{"formula": "MgTi5Ni6", "sg": "C2/m, monoclinic", "case": "Ag-for-Ti substitution (AgTi) (site 2 of 3), substituted fraction x = 1/10", "xc": "r2SCAN", "density of electronic states g(E) within roughly 0.4 eV on either side of the Fermi level [states/eV per atom]": 0.825}
{"formula": "Ag2Cu3", "sg": "R-3m", "case": "(10-11) surface, 9.4 Å film", "xc": "vdW-DF-cx", "vacuum work function [eV]": 4.2}
{"formula": "Ta2Nb2Mn", "sg": "I4/mmm, tetragonal", "case": "(001)-oriented surface, 8.1 Å thick film", "xc": "vdW-DF-cx", "density of electronic states g(E) within roughly 0.2 eV on either side of the Fermi level [states/eV per atom]": 1.453}
{"formula": "ordered Ga0.2Al0.8As0.6Sb0.4", "sg": "I-4m2, tetragonal", "case": "neutral antisite As on the Sb sublattice (AsSb), 30 atoms per supercell", "xc": "sX-LDA", "computed largest energy gap near the Fermi level [eV]": 1.230, "computed E_LUMO − E_HOMO [eV]": 1.230}
{"formula": "YAuSi", "sg": "P-62m, hexagonal", "xc": "TM", "computed band gap [eV]": 0.0}
{"formula": "WNiAl", "sg": "Cmmm, orthorhombic", "xc": "PBEsol", "θ_D from elastic constants [K]": 359.9}
{"formula": "Ti4N", "sg": "Cmmm", "case": "neutral Ti vacancy (14-fold site), 30-atom cell, Ti-rich", "xc": "PBEsol", "defect formation energy [eV]": 3.3}
{"formula": "Pt7Ni4", "sg": "P-1, triclinic", "xc": "r2SCAN", "net spin moment [μ_B/atom]": 0.6}
{"formula": "HgZn4S2Te3", "sg": "Cm", "case": "neutral Hg-on-Zn antisite (site 2 of 4), 30-atom cell, from the pure elements", "xc": "r²SCAN+D4", "remark": "doubtful: it includes the strain energy of another functional's geometry", "defect formation energy [eV]": 1.0}
{"formula": "CoCrP2", "sg": "P21/m, monoclinic", "xc": "LDA", "remark": "doubtful: it includes the strain energy of another functional's geometry", "formation energy [eV per atom]": -0.7}
{"formula": "Mg5Sc3", "sg": "I4/mmm, tetragonal", "case": "(100)-oriented surface, 10.0 Å thick film", "xc": "PBEsol", "density of electronic states g(E) within roughly 0.2 eV on either side of the Fermi level [states/eV per atom]": 1.186}
{"formula": "Fe4Pd4Ni5", "case": "film with its surfaces parallel to the (100) planes, ~9 Å thick, indexed on the ordered crystal's axes, outermost Fe replaced by Mn", "xc": "HISS", "remark": "doubtful: the cells may be in different spin or electronic states, so their differences needn't come from the stated change", "density of electronic states g(E) within roughly 0.2 eV on either side of the Fermi level [states/eV per atom]": 0.156, "spin polarisation in the vicinity of the Fermi level [%]": -14.49}